[HSE03] KLi6BiO6 [R-3m]: calculated Eg = 2.95 eV
[DFT (r2SCAN)] cubic CaSiO₃ perovskite, (110) plane strained biaxially by +3%: strain energy = 27.21 meV atom⁻¹, average of the two in-plane principal stresses (tension taken as positive) = 15.12 GPa
[SevenNet-l3i5+D3(BJ) (machine-learned potential)] Sr₂OIBr [Ima2, #46]: bulk modulus B = 29 GPa
[DFT (LDA)] NbNi₅ [F4̄3m, #216], pressure: 4 GPa: electronic DOS in a window of about ±0.2 eV centered on the Fermi energy = 0.724 states/eV per atom
[r²SCAN+D3(BJ)] WTa₂S₅Te [P3m1, #156]: cell length a = 3.317 angstrom, c = 18.75 angstrom, density ρ = 7.746 g/cm^3, mean nearest-neighbour (NN) spacing = 2.482 angstrom
[DFT (r2SCAN)] LiAg₃TiSe₄ [P4̄3m, #215]: static εr = 13.2
[HSE12s] ScRhCoCd [Imm2]: electronic DOS in a window of about ±0.4 eV centered on the Fermi energy = 0.519 states/eV per atom, electron spin polarization in an energy window around EF = -16.92 %, largest local magnetic moment (spin contribution) = 1.952 μ_B
[DFT-PBEsol] TaNi₂Ga [Fm3̄m, #225]: bulk modulus B = 215 GPa